rhombohedral AuPd (R-3m) (+1% isotropic strain within the (0001) plane) was studied in SCAN, where its density of states within about 0.2 eV of the Fermi level equals 0.612 states/eV per atom and its mean Fermi velocity equals 5.224 10⁵ m/s.
hexagonal ReTe4W (P-6m2) (pressurized to 6 GPa) was studied in r2SCAN, where its density of states within about 0.2 eV of the Fermi level equals 0.533 states/eV per atom.
Within r2SCAN, HgGa2As2 (Cmmm) (remark: doubtful: the k-mesh, or the interpolation on it, may be too coarse) is found to have a density of states within about 0.2 eV of the Fermi level of 0.392 states/eV per atom.
Within LDA, trigonal MoN3Ti2 (P-3m1) (pressurized to 1.5 GPa) is found to have a density of states within about 0.2 eV of the Fermi level of 0.505 states/eV per atom.
Within PW91, trigonal N2NbV (P3m1) is found to have a density of states within about 0.2 eV of the Fermi level of 0.566 states/eV per atom and a mean Fermi velocity of 2.598 10⁵ m/s.
Within PBEsol, monoclinic ordered Hf0.5Ti0.5GeSi (C2) (+2.4% isotropic strain within the (001) plane) is found to have a density of states within about 0.2 eV of the Fermi level of 0.346 states/eV per atom, an energy relative to the unstrained cell of 15.41 meV/atom and a mean in-plane stress, positive in tension of 6.332 GPa.
Co2Cu (P4/mmm) was studied in PBE, where its density of states within about 0.2 eV of the Fermi level equals 1.461 states/eV per atom, its mean Fermi velocity equals 2.372 10⁵ m/s, its spin polarisation near the Fermi level equals -80.49 % and its largest spin moment on one atom equals 1.769 μB.
Within PBEsol, tetragonal Ba2O6TaTi (P4/mmm) (+1% equibiaxial strain in (001), other strain components zero) is found to have a density of states within about 0.2 eV of the Fermi level of 0.222 states/eV per atom, an energy relative to the unstrained cell of 3.208 meV/atom and a mean in-plane stress, positive in tension of 4.308 GPa.